DFT results

Calculations on thortveitite-type Mn2P2O7 (C2/m) (+0.5% biaxial strain in the (100) plane) with DFT-LDA yield a longest distance from Mn to its first shell of neighbours of 2.259 Å and a strain normal to the (100) plane of -0.408 %.